formula; space group; system; method; remark; result
AlH2I* → AlH2* + I* on the Al-terminated D0₂₃ ZrAl3(110) surface; -; -; harmonic transition-state theory on r2SCAN+rVV10//rev-vdW-DF2; the same calculation in rev-vdW-DF2 missed its lab check on barriers; "log10 of the forward rate constant in s⁻¹ at 200 °C 10.9; log10 of the forward rate constant in s⁻¹ at 300 °C 11.3; log10 of the forward rate constant in s⁻¹ at 400 °C 11.5; log10 of the site-normalized backward rate constant in s⁻¹ at unit coverages, 300 °C 11.2; log10 of the probability of reaction per surface impingement from the gas at 300 °C 0.0"
rutile germanium(IV) oxide; P4_2/mnm, tetragonal; complex formed by substitutional Al on the Ge site and substitutional Ga on the Ge site, charge 0, spin 1, about Cs symmetry, nucleus: O with 2 Ge at 1.86 to 1.88 Å and 1 Al at 1.87 Å, 2.62 Å from the atom with the most spin, mean of 2 alike; r2SCAN on HSE06 geometries; in a test radical the isotropic part was over 25% off the all-electron value; "isotropic ¹⁷O HFCC -3.25 MHz; A_dip(¹⁷O) (A∥ = A_iso + 2A_dip) -4.21 MHz"
Al(hfac)(CH3)2 adsorbed on Rh(100); -; hfac: hexafluoroacetylacetonate; rev-vdW-DF2; this method missed its lab check; "adsorption energy E_ads (negative = bound) -2.75 eV; ΔEf (vs. Al(s), CH4(g), H2O(g), HF(g), H2(g)) 6.41 eV"
OH-terminated amorphous InGaZnO4 (6.9 OH nm⁻²); -; band of the O-H stretch of hydrogen-bonded OH bonded to Ga and In (one mode per cell) at the reacting site after the step O-MoO2Cl* + H2O → O-MoO2(OH)* + HCl (earlier: MoO2Cl2 binds at O-H and loses Cl as HCl), 1.2 nm² cell; GGA-PBEsol; "one small patch, and a learned potential made the glass; the product may have lower forms"; average length of the stretching bonds 0.988 Å
α-cristobalite SiO2(101) with 4.9 single silanols per nm²; -; band of the O-H stretch of weakly hydrogen-bonded OH bonded to Hf and Si (one mode per cell) at the reacting site after the step Hf-O-H* + AlMe3 → Hf-O-AlMe2* + CH4 (earlier: HfCl4 binds at O-H and loses Cl as HCl, then H2O replaces the grafted group's Cl with OH, releasing HCl (three times)), 1.6 nm² cell; r2SCAN+rVV10; "not checked against measurements; the product may have lower forms"; surface-normal component of the infrared intensity per cell 0.8 km/mol
tungsten monocarbide (WC); P-6m2, hexagonal; Cl interstitial migration, at rest Cl takes a site of C and pushes that atom out; r2SCAN meta-GGA; "not checked against measurements; the small cell strains the interstitial, raising its energy; the small cell strains the saddle, raising its energy; a lower path may have been missed"; "3D migration energy barrier Em without zero-point correction 4.91 eV; migration energy for three-dimensional diffusion including zero-point energy 4.90 eV"
nickel disilicide (NiSi2); Fm-3m, cubic; interstitial Nb atom; PBEsol on r2SCAN geometries; not checked against measurements; heat of solution of Nb from bulk niobium -0.08 eV
amorphous multicomponent oxide with In, Ga and Zn cations in a mole ratio of 1:1:4; -; "O atom (bonded to 2 Ga and 1 Zn; 2.81 Å from the defect) at an O vacancy (charge +2; the missing O was bonded to 1 In, 1 Ga and 2 Zn; nearest metals Zn at 2.6 Å, In at 2.6 Å, Ga at 2.7 Å, Zn at 2.8 Å and Ga at 3.2 Å)"; LAK on r2SCAN geometries; "such values missed their lab check; a learned potential made the glass"; C_Q (e²qQ/h) of ¹⁷O -4.63 MHz
HfZrO4; Pc; F on O's site next to Ga on Hf's site, polar orthorhombic phase, Hf and Zr in alternate (001) planes, charge +1, spin 1/2, on the O site with 2 Hf and 1 Zr at a mean 2.11 Å, about C1 symmetry, nucleus: O with 1 Ga at 2.02 Å, 1 Zr at 2.37 Å and 1 Hf at 2.40 Å, with the most spin; r2SCAN on HSE06 geometries; a lower, rearranged state exists; "¹⁷O quadrupolar coupling constant CQ -12.3 MHz; Voronoi spin population of the atom 0.803 electrons"
TS2 (WO2(OH)-OWO2OH + HF, W–O cleavage, WO3 cluster model, aq.); -; "3 further explicit waters, etchant at 1 mol/L, a path on which the metal first binds the new group; at this point: H transfer"; B3LYP-D4/C-PCM; -; "length of the W–O bond to the leaving group 1.904 Å; imaginary frequency magnitude 643 cm-1"
Ru(0001) slab with an ordered (2×2) overlayer of O adatoms in threefold hcp positions (¼ monolayer); -; C atom (bonded to 3 H and Hf) of intact adsorbed Hf(MeCp)2Me(OMe), coverage 0.57 per nm²; RPBE ΔSCF on r2SCAN+rVV10 geometries; "its lab check passed, but had no case like this; at best metastable, as a reacted form is lower"; C 1s core-level binding energy (CLBE, Fermi-level reference, aligned to one measured peak) 282.63 eV
hexagonal lanthanum sesquioxide; -; substitutional Cr on the La site, charge +1, spin 1, about C3v symmetry, nucleus: O with 1 Cr at 1.77 Å and 3 La at 2.62 to 2.69 Å, 1.77 Å from the atom with the most spin, mean of 3 alike; HSE06 hybrid DFT; -; "¹⁷O A-tensor eigenvalue of smallest magnitude 5.69 MHz; oxygen-17 hyperfine interaction tensor eigenvalue with the middle absolute value 9.54 MHz; principal component of A(¹⁷O) with the largest absolute value -11.2 MHz; core correction A1c to the ¹⁷O Fermi-contact hyperfine coupling 0.12 MHz"
amorphous In-Ga-Zn oxide (In:Ga:Zn = 5:1:3); -; In atom (bonded to 6 O at 2.09 to 2.35 Å), defect-free, quenched sample 6; r2SCAN meta-GGA; "such values missed their lab check, which had only other elements; a learned potential made the glass"; "¹¹⁵In NQCC (C_Q) -241 MHz; EFG tensor asymmetry 0.67"
amorphous multicomponent oxide with In, Ga and Zn cations in a mole ratio of 1:2:1; -; O atom (bonded to 2 In and 1 Ga at 1.85 to 2.11 Å), defect-free, quenched sample 6; HSE06 on r2SCAN geometries; "such values missed their lab check; a learned potential made the glass"; C_Q (e²qQ/h) of ¹⁷O 3.79 MHz
MgZn7Se8; F-43m; Bi on Se's site, an ordered alloy, on the 16e site with 4 Zn neighbours at a mean 2.47 Å, in the growth that favours it most, with chemical potentials relative to the elements of 0 eV for Bi and -1.7 eV for Se; r2SCAN with HSE06 band edges; not checked against measurements; "E_f(q = +2, EF = E_VBM) 0.47 eV; E_f(q = +1, EF = E_VBM) 0.73 eV; E_f(q = 0, EF = E_VBM) 1.53 eV; E_f(q = -1, EF = E_VBM) 2.89 eV; energy of defect formation with the Fermi level at the gap centre 1.53 eV"
hydroxylated α-Al2O3(0001) slab carrying 15.3 bridging OH groups per square nanometer of surface; -; "surface O atom (bonded to 2 Al, and to In of the adsorbate; level with the adsorbate-free surface's top heavy atom; one of 2 alike) beside the adsorbed product of the step O-H* + O-InMe2* → (O)2InMe* + CH4 (earlier: InMe3 binds at O-H and loses Me as CH4), coverage 0.73 per nm²"; r2SCAN ΔSCF on r2SCAN+rVV10 geometries; "its lab check passed, but had no case like this; the product may have lower forms"; "BE(O 1s) relative to E_vac of the surface prior to adsorption (single-line experimental calibration) 533.59 eV; O 1s chemical shift referenced to the substrate's own O 1s line -0.65 eV; O 1s core-level shift excluding final-state screening, relative to the same line of the substrate -0.68 eV; final-state (screening) contribution to the O 1s binding energy shift from the substrate line 0.03 eV"
amorphous Ga-Zn-O with Ga:Zn = 1:1; -; O atom (bonded to 1 Ga and 2 Zn at 1.81 to 1.98 Å) (the lower in coupling of 2 such), defect-free, quenched sample 5; HSE06 on r2SCAN geometries; "such values missed their lab check; a learned potential made the glass"; C_Q (e²qQ/h) of ¹⁷O 4.85 MHz
dissociation of adsorbed SiH3CH3 into adsorbed CH3 and SiH3 on the Si-terminated (112) surface of tetragonal MoSi2 carrying 6.5 Br atoms per nm²; -; 1.24 nm² cell; rev-vdW-DF2; "this method missed its lab check on clean surfaces' barriers; the surface itself rearranges; the layer rearranges into a higher form than its reference, and a lower one may exist; the layer has a lower arrangement that the search missed"; reverse activation energy relative to the separately adsorbed products 2.52 eV
aqueous-phase oxidation of SiH(GeH3)(OH)-GeH3 (a cluster representing SiGe) at the Si-Ge bond by the ClO⁻ ion; -; 3 further explicit waters, etchant at 1 mol/L, an alternative to the lowest path found, multistep oxidation; ωB97M-V/C-PCM//B3LYP-D4; "this method missed its lab check; only the oxidant's O transfer was searched, and its Cl transfer may be much faster; ωB97M-V's barriers for Ge and SiGe are far above those from measured etch rates"; ΔG‡(25 °C, largest rise from reactants or any earlier minimum) 35.1 kJ mol⁻¹
amorphous In-Ga-Zn oxide (In:Ga:Zn = 3:1:2); -; "Zn atom (bonded to 3 O; to 4 O without the defect; 3.40 Å from the defect) at an O vacancy (charge +2; the missing O was bonded to 2 In, 1 Ga and 1 Zn; nearest metals In at 1.9 Å, Ga at 2.0 Å, In at 2.6 Å, In at 2.9 Å and Zn at 3.2 Å)"; HSE06 on r2SCAN geometries; "such values missed their lab check; a learned potential made the glass; includes a lasting rearrangement of the glass"; zinc-67 quadrupolar coupling C_Q 46.7 MHz
trivalent germanium defect bonded to three oxygen atoms near the boundary between nitrided GeO2 and (001) germanium; -; 5.1 Å into the amorphous GeO2 from interface 1, total charge 0, reaction: Ge• + HF → Ge-F + H; r2SCAN + transition-state theory with a kT/h prefactor; "one path at one site in one model; the released atom ends up bonded, not free; not checked against measurements"; "common logarithm of the forward rate coefficient in s⁻¹, with zero-point correction, at 125 °C -5.2; common logarithm of the forward rate coefficient in s⁻¹, with zero-point correction, at 400 °C 2.4; log10 k_−1 (k_−1 in s⁻¹, reverse step, ZPE-corrected) at 125 °C -7.5; log10 k_−1 (k_−1 in s⁻¹, reverse step, ZPE-corrected) at 400 °C 1.0"
an extra O atom in amorphous TaC; -; in one cell, at the most stable site, with nearby atoms Ta 2.02, Ta 2.02, Ta 2.06 Å away, without zero-point energy; r2SCAN meta-GGA; "not checked against measurements; a site's energy may be too low, if the glass itself settled; a most stable site has a host atom moved to another place, and a lower one may have been missed; a learned potential made the glass"; dissolution energy per atom from gaseous triplet O2 at the most stable site -3.89 eV
aqueous [Ce(O2)(H2O)7]²⁺ ion; -; "tricapped trigonal prismatic, singlet, ligand bound by 2 O; ligand, in any protonation state: peroxide"; ωB97M-V/SMD//B3LYP-D4 with 12 explicit outer waters; -; sum of IAO charges on the outer-shell water molecules 0.62 e
(OH + H)/Si(100)-(2×1) (one pair per dimer, all OH on one side of the row); -; "O atom (in C4H12O4Ti; bonded to C and Ti; accepting an H bond from O) of reacted Ti(OMe)4 (turned into C4H13O5Ti (with OH from the slab, on Si)), coverage 0.85 per nm²"; PBEsol ΔSCF on r2SCAN+rVV10 geometries; "not checked against measurements; the surface is metastable, as it has a lower form; other products may be lower"; core-level O 1s binding-energy shift (relative to O bonded to C and Ti in gaseous Ti(OMe)4) -1.24 eV